Relaxed structures from a DFT study of K on Al's site in Al2SbAs (P-4m2)

They can include metastable forms and reference structures, such as a clean host or a free molecule. Learned potentials proposed many of the starting structures, and made any amorphous part.

A periodic cell (Al23As12KSb12, charge -2), relaxed in r2SCAN+rVV10 with forces of up to 0.13 eV/Å left:
48
Lattice="-4.1789 -8.3578 -5.9181 4.1789 -8.3578 5.9181 -8.3578 4.1789 5.9181" pbc="T T T"
K -3.791 -6.265 -3.423
As -6.669 -6.246 -2.998
Al -6.415 -8.283 -1.682
Al -6.464 -4.207 -1.679
Al -2.058 -12.513 -1.591
Al -1.926 -8.397 -1.474
Al -1.947 -4.101 -1.478
Sb -4.229 -8.314 -0.128
Sb -4.241 -4.183 -0.149
Sb -0.06 -16.578 0.001
Sb -0.029 -12.66 0
Sb -8.459 -4.12 0.012
Sb 0.091 -4.075 0.15
Al -4.264 -10.422 1.489
Al -4.206 -6.237 1.497
Al -4.082 -2.087 1.477
Al -0.026 -10.598 1.583
Al 0.009 -6.259 1.6
Al -8.358 -6.222 1.584
Al -8.221 -2.048 1.591
Al 0.095 -1.918 1.588
As -2.184 -10.456 2.876
As -6.304 -10.431 2.922
As -6.253 -6.235 2.918
As -2.133 -6.249 2.89
As -6.093 -2.077 2.89
As -2.051 -2.039 2.888
As 2.036 -10.48 2.975
As 2.065 -6.269 2.978
As -10.395 -6.218 3
As -9.431 -2.065 3.654
Al -2.165 -8.367 4.236
Al -2.119 -4.135 4.235
Al -6.396 -12.537 4.312
Al 2.093 -8.379 4.319
Al -6.373 -8.321 4.296
Al -6.272 -4.142 4.288
Al -6.295 -0.009 4.3
Sb -0.073 -8.345 5.825
Sb -0.055 -4.174 5.84
Sb -4.237 -8.35 5.864
Sb -4.18 -4.164 5.886
Sb -4.217 0.012 5.944
Sb -8.247 -4.265 6.061
Al -0.246 -6.266 7.448
Al -4.291 -6.271 7.475
Al -4.231 -2.085 7.511
As -2.251 -6.273 8.856

A periodic cell (Al23As12KSb12), relaxed in r2SCAN+rVV10:
48
Lattice="-4.1789 -8.3578 -5.9181 4.1789 -8.3578 5.9181 -8.3578 4.1789 5.9181" pbc="T T T"
As -2.12 -10.381 -2.958
As -6.248 -6.275 -2.973
Al -2.164 -12.441 -1.606
Al -6.292 -8.265 -1.569
Al -2.112 -8.27 -1.605
Al -6.299 -4.275 -1.576
Al -2.1 -4.275 -1.639
Sb -4.184 -8.359 0.028
Sb -0.004 -8.36 0.005
Sb -4.161 -4.164 -0.024
Sb -0.014 -4.173 -0.003
Sb -4.173 -12.543 0.074
Sb -8.355 -8.356 0.066
Sb -8.347 -4.149 0.062
K -0.007 -14.619 0.587
Al -4.22 -10.427 1.641
Al -8.362 -6.251 1.614
Al -4.106 -6.234 1.555
Al -4.17 -2.114 1.607
Al 0.03 -6.261 1.681
Al -8.351 -2.095 1.716
Al -0.092 -10.405 1.815
Al -0.074 -2.133 1.818
As 2.057 -10.524 2.933
As -6.189 -6.212 2.892
As -10.454 -2.104 2.912
As -6.311 -10.45 3.049
As -2.072 -6.261 3.012
As -6.225 -2.09 2.997
As -2.181 -10.453 3.074
As 2.127 -6.266 3.067
As -2.159 -2.086 3.078
Al -6.174 -12.636 4.295
Al 2.036 -8.466 4.283
Al -6.179 -8.259 4.28
Al -6.234 -4.18 4.333
Al -6.232 -0.001 4.346
Al -2.092 -8.344 4.39
Al -2.088 -4.191 4.401
Sb -8.352 -7.552 5.566
Sb -8.346 3.387 5.582
Sb -4.18 -8.384 5.979
Sb 0.027 -8.369 5.95
Sb -4.187 -4.175 5.983
Al -4.191 -6.28 7.53
Al 0.068 -6.301 7.572
Al -4.188 -2.081 7.564
As -2.053 -6.329 8.818

A periodic cell (Al23As12KSb12, atomic moments summing to 1 μB), relaxed in r2SCAN+rVV10:
48
Lattice="-4.1789 -8.3578 -5.9181 4.1789 -8.3578 5.9181 -8.3578 4.1789 5.9181" pbc="T T T"
K -4.031 -6.256 -3.302
As -6.884 -6.24 -2.767
Al -2.084 -12.541 -1.638
Al -6.418 -8.347 -1.62
Al -6.446 -4.134 -1.618
Al -1.948 -8.401 -1.49
Al -1.976 -4.075 -1.488
Sb -4.216 -8.313 -0.118
Sb -4.232 -4.177 -0.111
Sb -8.453 -4.121 0.055
Al -4.226 -10.432 1.474
Al -4.201 -6.249 1.516
Al -4.099 -2.075 1.498
Al -0.024 -10.63 1.608
Al 0.004 -6.259 1.573
Al -8.333 -6.239 1.595
Al -8.166 -2.036 1.598
Al 0.08 -1.874 1.615
As -2.166 -10.453 2.879
As -6.265 -10.443 2.886
As -6.244 -6.264 2.935
As -2.115 -6.251 2.877
As 2.062 -6.273 2.932
As -6.092 -2.081 2.939
As -2.058 -2.038 2.891
As 2.055 -10.464 2.961
As -10.386 -6.218 2.985
As -9.617 -2.052 3.512
Al -2.127 -8.352 4.229
Al -2.099 -4.148 4.226
Al -6.312 -12.512 4.273
Al -6.283 -8.376 4.273
Al 2.06 -8.343 4.287
Al -6.232 -4.175 4.289
Al -6.254 0.019 4.289
Sb -0.053 -8.346 5.839
Sb -0.031 -4.172 5.826
Sb -8.389 -12.324 5.854
Sb -8.364 -8.543 5.852
Sb -4.188 -8.353 5.872
Sb -4.153 -4.173 5.88
Sb -8.245 -4.288 6.011
Sb -4.23 -0.005 5.98
Sb -8.258 0.13 6.017
Al -0.252 -6.252 7.411
Al -4.275 -6.268 7.464
Al -4.212 -2.114 7.509
As -2.246 -6.257 8.853

A periodic cell (Al23As12KSb12, charge +2), relaxed in r2SCAN+rVV10:
48
Lattice="-4.1789 -8.3578 -5.9181 4.1789 -8.3578 5.9181 -8.3578 4.1789 5.9181" pbc="T T T"
As -7.027 -6.627 -2.175
Al -2.074 -8.283 -1.759
Al -2.112 -12.443 -1.657
Al -2.003 -4.243 -1.657
Al -6.025 -8.773 -1.609
Al -6.379 -4.285 -1.26
Sb -8.352 -8.093 -0.259
Sb -4.025 -8.471 0.022
Sb -4.069 -4.242 -0.043
Sb 0.015 -16.535 0.092
Sb -4.072 -12.684 0.124
Sb -8.524 -4.03 0.099
Al 0.02 -2.073 1.438
Al -4.044 -6.32 1.515
Al -4.128 -10.53 1.635
Al 0.09 -6.391 1.616
Al -8.383 -6.16 1.6
Al -4.123 -2.167 1.565
Al -8.397 -1.965 1.672
K -0.832 -13.918 1.822
Al -0.005 -10.433 1.942
As -6.161 -6.21 2.771
As -6.244 -10.383 2.948
As -10.506 -6.237 2.867
As -1.998 -2.357 2.881
As -6.23 -2.073 2.866
As -10.479 -2.036 2.864
As 2.134 -10.396 3.049
As -1.992 -6.465 2.953
As -2.14 -10.626 3.124
Al -6.126 -8.221 4.185
Al -6.164 -4.163 4.166
Al -6.355 0 4.195
Al -6.376 -12.489 4.33
Al -1.938 -4.386 4.321
Al -2.05 -8.469 4.416
Al 2.213 -8.301 4.37
Sb -8.266 -7.544 5.597
Sb -8.297 -4.433 5.736
Sb -4.114 -4.097 5.8
Sb 0.081 -8.4 5.948
Sb -4.178 -8.285 5.922
Sb -8.319 -0.128 5.906
Al -4.297 -6.149 7.442
Al -4.06 -2.057 7.449
Al -0.238 -6.431 7.656
As -6.149 -2.031 8.836
As -2.322 -6.211 8.883

A periodic cell (Al23As12KSb12, charge +4), relaxed in r2SCAN+rVV10:
48
Lattice="-4.1789 -8.3578 -5.9181 4.1789 -8.3578 5.9181 -8.3578 4.1789 5.9181" pbc="T T T"
As -7.004 -6.63 -2.217
Al -2.16 -8.434 -1.767
Al -6.026 -8.786 -1.662
Al -2.11 -4.176 -1.701
Al -2.113 -12.43 -1.588
Al -6.369 -4.308 -1.309
Sb -8.337 -8.107 -0.29
Sb -4.069 -8.491 0.024
Sb -4.097 -4.251 -0.047
Sb -4.102 -12.666 0.146
Sb -12.413 -4.166 0.128
Sb -8.491 -4.061 0.078
Al -4.03 -6.329 1.503
Al -4.102 -2.157 1.524
Al -0.002 -2.248 1.495
Al -8.352 -6.19 1.574
Al -8.315 -1.972 1.574
K -0.824 -13.927 1.707
Al -4.162 -10.526 1.665
Al 0.079 -6.435 1.67
Al -0.026 -10.384 2.049
As -6.15 -6.198 2.746
As -10.486 -6.321 2.823
As -6.197 -2.06 2.829
As -2.024 -2.398 2.882
As -6.273 -10.339 2.978
As -2.012 -6.466 2.962
As -10.307 -2.122 2.96
As 2.151 -10.309 3.107
As -2.177 -10.597 3.156
Al -6.16 -4.144 4.114
Al -6.136 -8.168 4.199
Al -6.337 0.006 4.15
Al -6.305 -12.455 4.3
Al -1.965 -4.402 4.345
Al -2.069 -8.451 4.44
Al 2.206 -8.187 4.462
Sb -8.24 -7.385 5.635
Sb -8.312 -4.413 5.667
Sb -4.152 -4.07 5.805
Sb -8.334 -0.25 5.806
Sb -4.196 -8.232 5.945
Sb 0.06 -8.362 5.974
Al -4.314 -6.101 7.46
Al -4.069 -2.038 7.46
Al -0.251 -6.399 7.675
As -2.343 -6.188 8.897
As -6.139 -1.988 8.867

A periodic cell (Al23As12KSb12, charge +4, atomic moments summing to 1 μB), relaxed in r2SCAN+rVV10:
48
Lattice="-4.1789 -8.3578 -5.9181 4.1789 -8.3578 5.9181 -8.3578 4.1789 5.9181" pbc="T T T"
Sb -4.074 -8.25 -5.718
As -7.014 -6.632 -2.182
Al -2.112 -8.372 -1.771
Al -2.084 -4.181 -1.685
Al -2.093 -12.431 -1.601
Al -6.031 -8.793 -1.628
Al -6.419 -4.297 -1.291
Sb -8.352 -8.109 -0.285
Sb -4.12 -4.244 -0.056
Sb -4.043 -8.486 0.006
Sb -4.089 -12.679 0.128
Sb -8.569 -4.064 0.103
Al -4.04 -6.338 1.522
Al 0.007 -2.209 1.466
Al -8.379 -6.202 1.589
Al -4.123 -2.167 1.572
Al -8.356 -1.968 1.604
Al -4.142 -10.526 1.655
Al 0.1 -6.429 1.651
K -0.825 -13.884 1.78
Al -0.007 -10.39 2.008
As -6.161 -6.199 2.745
As -10.499 -6.297 2.849
As -6.229 -2.068 2.841
As -2.014 -2.382 2.878
As -10.391 -2.075 2.909
As -6.256 -10.362 2.963
As -1.992 -6.465 2.953
As -2.158 -10.619 3.141
As 2.154 -10.321 3.087
Al -6.158 -4.153 4.134
Al -6.121 -8.191 4.179
Al -6.361 -0.009 4.177
Al -6.376 -12.486 4.273
Al -1.958 -4.399 4.332
Al -2.047 -8.468 4.41
Al 2.261 -8.203 4.401
Sb -8.228 -7.433 5.626
Sb -8.299 -4.423 5.69
Sb -4.134 -4.079 5.794
Sb -8.353 -0.221 5.848
Sb -4.173 -8.252 5.926
Sb 0.107 -8.369 5.957
Al -4.307 -6.117 7.438
Al -4.049 -2.039 7.434
Al -0.232 -6.399 7.701
As -2.345 -6.22 8.883
As -6.115 -1.985 8.851

A periodic cell (Al23As12KSb12, charge -1, atomic moments summing to 0.5 μB), relaxed in r2SCAN+rVV10 with forces of up to 0.11 eV/Å left:
48
Lattice="-4.1789 -8.3578 -5.9181 4.1789 -8.3578 5.9181 -8.3578 4.1789 5.9181" pbc="T T T"
K -3.779 -6.214 -3.37
As -6.662 -6.265 -3.026
Al -6.425 -8.29 -1.69
Al -6.472 -4.241 -1.678
Al -2.118 -12.561 -1.648
Al -1.938 -8.41 -1.47
Al -1.947 -4.11 -1.453
Sb -0.055 -16.501 -0.059
Sb -4.239 -8.329 -0.145
Sb -4.25 -4.201 -0.148
Sb -8.457 -4.138 0.025
Sb 0.094 -4.02 0.15
Al -4.237 -10.443 1.45
Al -4.209 -6.262 1.487
Al -4.089 -2.105 1.47
Al -0.022 -10.67 1.633
Al -8.358 -6.251 1.576
Al -0.007 -6.276 1.558
Al -8.215 -2.067 1.607
Al 0.089 -1.857 1.641
As -6.281 -10.456 2.871
As -2.186 -10.495 2.875
As -6.257 -6.262 2.909
As -2.133 -6.277 2.867
As 2.059 -6.292 2.918
As -6.091 -2.094 2.896
As -2.062 -2.043 2.885
As 2.054 -10.502 2.986
As -10.385 -6.226 3.006
As -9.413 -2.078 3.686
Al -6.302 -8.372 4.244
Al -2.161 -8.39 4.22
Al -2.12 -4.16 4.209
Al -6.341 -12.525 4.274
Al 2.04 -8.361 4.288
Al -6.269 -4.169 4.277
Al -6.297 -0.019 4.294
Sb -8.384 -8.544 5.822
Sb -0.086 -8.359 5.828
Sb -0.065 -4.204 5.823
Sb -4.223 -8.377 5.869
Sb -4.177 -4.188 5.865
Sb -4.224 -0.002 5.931
Sb -8.25 -4.342 6.043
Al -0.257 -6.28 7.448
Al -4.287 -6.282 7.461
Al -4.218 -2.108 7.474
As -2.262 -6.279 8.859

A periodic cell (Al23As12KSb12, charge +1, atomic moments summing to 0.5 μB), relaxed in r2SCAN+rVV10 with forces of up to 0.13 eV/Å left:
48
Lattice="-4.1789 -8.3578 -5.9181 4.1789 -8.3578 5.9181 -8.3578 4.1789 5.9181" pbc="T T T"
As -6.245 -6.263 -2.969
As -2.036 -10.382 -2.853
Al -2.173 -4.266 -1.706
Al -2.15 -12.502 -1.564
Al -2.105 -8.222 -1.556
Al -6.296 -4.245 -1.603
Al -6.317 -8.233 -1.543
Sb -4.202 -8.354 0.04
Sb 0.006 -8.147 0.031
Sb -4.177 -4.169 -0.028
Sb -8.353 -4.149 0.04
Sb -4.178 -12.542 0.073
Sb -8.393 -8.35 0.067
K -0.001 -14.815 0.627
Al -4.217 -10.436 1.643
Al -8.355 -6.241 1.604
Al -4.135 -6.229 1.567
Al -4.152 -2.109 1.581
Al -0.1 -10.255 1.689
Al 0.032 -6.117 1.735
Al -8.344 -2.093 1.687
Al -0.039 -1.992 2.025
As -6.224 -6.228 2.923
As -10.438 -2.106 2.894
As -6.327 -10.513 3.042
As -2.147 -10.44 3.023
As -2.085 -6.217 3.004
As -6.212 -2.114 2.954
As 2.152 -6.288 3.072
As -2.186 -2.066 3.123
Al 2.024 -8.542 4.25
Al -6.152 -12.723 4.257
Al -6.161 -8.33 4.258
Al -2.062 -8.339 4.348
Al -6.255 -4.169 4.33
Al -6.205 -0.024 4.27
Al -2.103 -4.179 4.423
Sb -8.319 -7.695 5.597
Sb -8.336 3.171 5.591
Sb -8.389 0.205 5.788
Sb -4.152 -8.4 5.935
Sb 0.046 -8.368 5.927
Sb -4.21 -4.179 5.971
Al -4.201 -6.3 7.478
Al 0.091 -6.304 7.548
Al -4.185 -2.091 7.542
As -2.048 -6.368 8.747
As -6.333 -6.365 8.763

A periodic cell (Al23As12KSb12, charge +3, atomic moments summing to 0.5 μB), relaxed in r2SCAN+rVV10:
48
Lattice="-4.1789 -8.3578 -5.9181 4.1789 -8.3578 5.9181 -8.3578 4.1789 5.9181" pbc="T T T"
Sb -4.098 -8.285 -5.786
As -7.012 -6.627 -2.206
Al -2.117 -8.368 -1.765
Al -2.07 -4.208 -1.683
Al -2.107 -12.427 -1.608
Al -6.028 -8.781 -1.644
Al -6.375 -4.296 -1.295
Sb -8.34 -8.102 -0.284
Sb -4.051 -8.484 0.013
Sb -4.09 -4.251 -0.048
Sb -4.09 -12.672 0.138
Sb -8.504 -4.054 0.084
Al -4.038 -6.33 1.503
Al -4.113 -2.165 1.541
Al 0.017 -2.192 1.471
Al -8.362 -6.182 1.583
Al -8.354 -1.976 1.611
K -0.825 -13.922 1.746
Al -4.15 -10.522 1.65
Al 0.086 -6.414 1.651
Al -0.012 -10.405 2.014
As -10.49 -6.286 2.844
As -6.152 -6.203 2.757
As -6.215 -2.063 2.841
As -2.01 -2.383 2.877
As -10.404 -2.088 2.893
As -6.262 -10.358 2.971
As -2.005 -6.466 2.957
As -2.163 -10.605 3.142
As 2.148 -10.338 3.094
Al -6.161 -4.148 4.137
Al -6.129 -8.187 4.196
Al -6.345 0.003 4.173
Al -6.337 -12.476 4.316
Al -1.954 -4.394 4.336
Al -2.063 -8.456 4.431
Al 2.208 -8.223 4.429
Sb -8.247 -7.437 5.628
Sb -8.304 -4.427 5.695
Sb -4.136 -4.08 5.804
Sb -8.338 -0.204 5.845
Sb -4.189 -8.254 5.938
Sb 0.069 -8.379 5.963
Al -4.306 -6.12 7.455
Al -4.064 -2.044 7.457
Al -0.245 -6.412 7.665
As -2.331 -6.198 8.89
As -6.141 -2 8.862

A periodic cell (Al23As12KSb12, charge +1, atomic moments summing to 0.5 μB), relaxed in r2SCAN+rVV10:
48
Lattice="-4.1789 -8.3578 -5.9181 4.1789 -8.3578 5.9181 -8.3578 4.1789 5.9181" pbc="T T T"
K -4.796 -6.901 -4.288
As -6.94 -6.118 -2.441
Al -2.11 -4.23 -1.762
Al -1.958 -12.511 -1.558
Al -2.013 -8.207 -1.625
Al -6.218 -3.959 -1.571
Al -6.357 -8.306 -1.41
Sb -4.093 -12.477 -0.013
Sb -4.13 -8.289 -0.025
Sb -8.343 -4.146 0.009
Sb -4.1 -4.149 -0.04
Al -0.046 -10.443 1.463
Al -4.183 -10.388 1.573
Al -8.318 -6.237 1.612
Al -4.149 -6.214 1.576
Al 0.06 -6.171 1.633
Al -4.107 -2.066 1.556
Al -8.282 -2.028 1.629
Al 0.068 -2.084 1.888
As -10.376 -2.085 2.828
As -6.266 -10.458 2.946
As -2.071 -10.325 2.899
As -6.217 -6.246 2.941
As -2.043 -6.15 2.938
As -6.17 -2.084 2.919
As -2.098 -1.991 3.039
As -10.344 -6.216 3.056
Al -6.121 -12.619 4.173
Al 2.077 -8.475 4.188
Al -6.187 0.014 4.233
Al -6.243 -8.344 4.292
Al -1.993 -8.254 4.282
Al -6.216 -4.154 4.285
Al -2.041 -4.117 4.363
Sb -8.261 3.352 5.531
Sb -4.106 -8.385 5.828
Sb -8.353 0.21 5.766
Sb -8.263 -8.41 5.909
Sb 0.111 -8.325 5.905
Sb -4.157 -4.176 5.902
Sb -8.3 -4.053 5.895
Sb -4.279 -0.029 6.044
Al -4.259 -6.312 7.407
Al -0.097 -6.215 7.45
Al -4.185 -2.149 7.548
As -6.347 -6.325 8.727
As -2.155 -6.323 8.723
As -6.23 -2.084 8.928

A periodic cell (Al23As12KSb12, charge -1, atomic moments summing to 0.5 μB), relaxed in r2SCAN+rVV10 with forces of up to 0.11 eV/Å left:
48
Lattice="-4.1789 -8.3578 -5.9181 4.1789 -8.3578 5.9181 -8.3578 4.1789 5.9181" pbc="T T T"
K -4.642 -6.719 -3.734
As -7.195 -6.247 -2.344
Al -2.003 -12.496 -1.632
Al -1.951 -8.24 -1.621
Al -2.008 -4.182 -1.611
Al -6.317 -4.111 -1.581
Al -6.386 -8.399 -1.478
Sb -4.123 -12.53 -0.053
Sb -4.131 -8.308 -0.09
Sb -4.141 -4.168 -0.067
Sb -8.407 -8.394 0.144
Sb -8.333 -4.049 0.092
Al -0.017 -10.614 1.495
Al -4.158 -10.415 1.503
Al -4.157 -6.246 1.544
Al -4.095 -2.089 1.549
Al 0.032 -6.276 1.555
Al -8.306 -6.206 1.593
Al 0.098 -2.023 1.592
Al -8.221 -1.981 1.67
As 2.029 -10.498 2.887
As -6.214 -10.439 2.895
As -2.086 -10.439 2.889
As -6.211 -6.251 2.947
As -2.059 -6.243 2.907
As -2.024 -2.037 2.931
As 2.067 -6.27 2.961
As -10.383 -6.186 2.973
As -6.12 -2.052 2.964
As -10.2 -2.012 2.989
Al -6.087 -12.558 4.202
Al 2.059 -8.404 4.208
Al -6.251 -8.364 4.294
Al -2.042 -8.341 4.254
Al -6.212 -4.153 4.297
Al -2.032 -4.154 4.275
Al -6.203 0.048 4.307
Sb -8.315 -8.579 5.867
Sb -4.126 -8.354 5.855
Sb 0.044 -8.361 5.874
Sb -8.283 -4.24 5.933
Sb -4.128 -4.158 5.887
Sb -8.301 0.048 5.924
Al -4.269 -6.272 7.443
Al -0.115 -6.268 7.452
Al -4.198 -2.143 7.571
As -2.199 -6.285 8.776
Sb -4.096 -4.355 11.508

A periodic cell (Al23As12KSb12, charge -2), relaxed in r2SCAN+rVV10 with forces of up to 0.12 eV/Å left:
48
Lattice="-4.1789 -8.3578 -5.9181 4.1789 -8.3578 5.9181 -8.3578 4.1789 5.9181" pbc="T T T"
K -4.602 -6.196 -3.551
As -7.288 -6.262 -2.343
Al -2.024 -12.479 -1.651
Al -6.395 -8.416 -1.582
Al -1.964 -8.273 -1.65
Al -1.993 -4.178 -1.623
Al -6.433 -4.087 -1.587
Sb -4.165 -8.315 -0.134
Sb -4.188 -4.165 -0.135
Sb -8.441 -4.058 0.064
Al -0.028 -10.517 1.47
Al -4.224 -10.417 1.485
Al -4.184 -6.235 1.488
Al -4.111 -2.083 1.502
Al 0.07 -1.966 1.488
Al -8.341 -6.22 1.561
Al 0.027 -6.245 1.554
Al -8.21 -1.99 1.627
As 2 -10.471 2.907
As -6.269 -10.441 2.903
As -2.136 -10.428 2.853
As -10.425 -6.199 2.925
As -6.228 -6.231 2.898
As -2.095 -6.24 2.87
As -2.04 -2.075 2.872
As -6.121 -2.047 2.93
As 2.048 -6.283 2.978
As -10.124 -2.03 3.013
Al -2.09 -8.337 4.225
Al -2.072 -4.158 4.247
Al -6.328 -12.54 4.291
Al 2.12 -8.408 4.294
Al -6.289 -8.329 4.257
Al -6.236 -4.143 4.269
Al -6.244 0.055 4.291
Sb -8.331 -8.421 5.83
Sb -4.166 -8.345 5.832
Sb -0.011 -8.344 5.843
Sb 0.016 -4.174 5.843
Sb -8.375 -12.408 5.869
Sb -8.298 -4.176 5.92
Sb -4.161 -4.162 5.873
Sb -8.311 0.053 5.935
Sb -4.227 -0.051 6.008
Al -4.319 -6.272 7.439
Al -0.198 -6.26 7.446
Al -4.237 -2.135 7.556
As -2.274 -6.253 8.797

A periodic cell (Al23As12KSb12, charge -2), relaxed in r2SCAN+rVV10 with forces of up to 0.12 eV/Å left:
48
Lattice="-4.1789 -8.3578 -5.9181 4.1789 -8.3578 5.9181 -8.3578 4.1789 5.9181" pbc="T T T"
K -4.117 -6.265 -3.398
As -6.961 -6.278 -2.669
Al -2.022 -12.52 -1.623
Al -6.398 -8.384 -1.622
Al -6.437 -4.156 -1.63
Al -1.926 -8.382 -1.546
Al -1.953 -4.132 -1.528
Sb -4.186 -8.339 -0.127
Sb -4.207 -4.191 -0.135
Sb -0.018 -16.593 -0.012
Sb -8.447 -4.105 0.03
Al -0.008 -10.58 1.54
Al -4.238 -10.445 1.492
Al -4.185 -6.259 1.496
Al -4.077 -2.096 1.493
Al 0.114 -1.956 1.546
Al 0.026 -6.268 1.567
Al -8.328 -6.243 1.552
Al -8.218 -2.036 1.582
As -6.285 -10.459 2.908
As -2.15 -10.462 2.865
As -6.235 -6.26 2.905
As -2.101 -6.263 2.877
As -6.099 -2.084 2.884
As -2.023 -2.075 2.877
As 2.036 -10.489 2.95
As 2.062 -6.298 2.977
As -10.377 -6.234 2.962
As -9.677 -2.067 3.43
Al -2.118 -8.37 4.226
Al -2.086 -4.164 4.238
Al -6.356 -12.567 4.289
Al -6.34 -8.352 4.28
Al 2.127 -8.405 4.314
Al -6.255 -4.157 4.262
Al -6.264 0 4.269
Sb -4.2 -8.36 5.835
Sb -0.029 -8.365 5.825
Sb -0.005 -4.189 5.832
Sb -8.358 -8.482 5.899
Sb -4.171 -4.179 5.867
Sb -8.254 -4.254 6.001
Sb -4.226 -0.05 5.967
Sb -8.263 0.076 6.005
Al -4.301 -6.287 7.449
Al -0.206 -6.28 7.422
Al -4.235 -2.132 7.53
As -2.255 -6.281 8.804

A periodic cell (Al23As12KSb12, charge +1, atomic moments summing to 0.5 μB), relaxed in r2SCAN+rVV10:
48
Lattice="-4.1789 -8.3578 -5.9181 4.1789 -8.3578 5.9181 -8.3578 4.1789 5.9181" pbc="T T T"
Sb -4.148 -8.298 -5.857
As -6.926 -6.414 -2.409
Al -2.092 -8.307 -1.769
Al -2.122 -12.436 -1.677
Al -6.207 -8.581 -1.555
Al -2.018 -4.278 -1.644
Al -6.343 -4.215 -1.407
Sb -4.099 -4.201 -0.052
Sb -4.077 -8.418 -0.038
Sb -4.104 -12.602 0.071
Sb -8.445 -4.106 0.089
Al -4.06 -6.294 1.492
Al -0.006 -2.115 1.485
K -0.694 -13.942 1.584
Al -4.186 -10.464 1.603
Al -8.329 -6.257 1.558
Al -4.128 -2.139 1.578
Al 0.071 -6.371 1.655
Al -8.356 -2.049 1.689
Al 0 -10.419 1.913
As -10.48 -6.244 2.833
As -6.14 -6.229 2.799
As -2.033 -2.223 2.928
As -10.458 -2.064 2.858
As -6.203 -2.086 2.921
As -6.272 -10.428 2.978
As -2.031 -6.378 2.959
As -2.155 -10.519 3.061
As 2.128 -10.438 3.052
Al -6.114 -8.26 4.2
Al -6.128 -4.188 4.211
Al -6.318 -12.532 4.347
Al -1.997 -4.282 4.322
Al -6.25 -0.024 4.295
Al -2.074 -8.403 4.398
Al 2.178 -8.362 4.403
Sb -8.269 -7.469 5.544
Sb -8.306 -4.389 5.733
Sb -4.119 -4.171 5.894
Sb -8.322 -0.141 5.906
Sb -4.174 -0.011 5.913
Sb -4.178 -8.356 5.953
Sb 0.046 -8.381 5.951
Al -4.258 -6.239 7.489
Al -4.157 -2.1 7.521
Al -0.205 -6.343 7.585
As -2.253 -6.265 8.912
As -6.207 -2.1 8.929

A periodic cell (Al47As24KSb24, charge -1, atomic moments summing to 0.5 μB), relaxed in r2SCAN+rVV10:
96
Lattice="0 8.3578 11.8363 8.3578 -12.5367 0 8.3578 12.5367 0" pbc="T T T"
Sb 8.346 -12.332 0.017
Sb 4.174 -4.164 0.018
Sb 12.543 -4.174 0.014
Sb 4.158 0.019 0.004
Sb 8.364 8.452 0.038
Sb 8.368 -4.252 0.059
Sb 8.367 -0.003 0.054
Al 8.355 -6.425 1.593
Al 4.188 -2.068 1.605
Al 8.365 -2.117 1.629
Al 12.538 -2.072 1.597
Al 4.326 2.099 1.617
Al 8.414 2.117 1.604
Al 12.37 2.09 1.593
Al 4.185 6.258 1.595
Al 8.358 6.307 1.597
Al 12.535 6.258 1.584
Al 8.359 10.602 1.611
K 0.377 2.143 2.581
As 6.256 -6.301 2.962
As 10.454 -6.28 2.969
As 6.268 -2.086 2.985
As 10.457 -2.086 2.986
As 6.402 2.097 2.951
As 10.386 2.097 3.011
As 14.258 2.09 3.012
As 6.271 6.271 2.969
As 10.446 6.269 2.962
As 6.259 10.483 2.975
As 10.456 10.464 2.978
As 3.087 2.104 3.652
Al 6.259 -4.202 4.32
Al 10.45 -4.187 4.332
Al 6.275 0.023 4.341
Al 14.511 0.061 4.321
Al 14.5 4.127 4.315
Al 6.278 4.168 4.332
Al 10.446 4.189 4.348
Al 6.267 8.374 4.316
Al 10.443 8.359 4.321
Al 2.24 -0.054 4.441
Al 10.448 0.004 4.357
Al 2.247 4.26 4.455
Sb 8.338 -8.36 5.845
Sb 8.349 -4.184 5.918
Sb 8.358 4.194 5.945
Sb 12.527 8.338 5.928
Sb 4.188 8.36 5.933
Sb 8.353 8.369 5.922
Sb 8.345 12.562 5.851
Sb 8.357 -0.006 5.951
Sb 12.507 -0.015 5.994
Sb 12.499 4.208 5.989
Sb 4.273 -0.078 6.068
Sb 4.289 4.287 6.069
Al 8.358 -6.289 7.49
Al 8.36 -2.105 7.532
Al 4.2 2.104 7.538
Al 8.363 2.094 7.535
Al 12.537 2.101 7.542
Al 8.359 6.285 7.533
Al 4.173 10.431 7.548
Al 8.355 10.481 7.486
Al 8.364 14.641 7.476
Al 4.25 6.348 7.636
Al 12.519 6.282 7.563
Al 12.573 10.372 7.598
As 6.29 -2.129 8.92
As 10.45 -2.109 8.888
As 6.279 2.091 8.914
As 10.45 2.098 8.899
As 2.085 6.274 8.884
As 10.426 6.273 8.912
As 14.635 6.268 8.885
As 10.428 10.446 8.883
As 6.283 10.457 8.886
As 6.291 14.643 8.879
As 10.436 14.65 8.867
As 6.332 6.306 8.974
Al 10.427 -0.011 10.239
Al 2.085 4.194 10.248
Al 6.266 12.555 10.24
Al 10.434 12.56 10.218
Al 6.267 -0.022 10.254
Al 6.286 4.173 10.284
Al 10.442 4.173 10.268
Al 14.638 4.19 10.252
Al 14.648 8.34 10.281
Al 2.042 8.354 10.259
Al 6.288 8.396 10.297
Al 10.415 8.357 10.253
Sb 8.349 -0.194 11.804
Sb 12.51 8.365 11.828
Sb 4.172 12.529 11.832
Sb 12.506 12.529 11.823
Sb 8.36 12.57 11.832
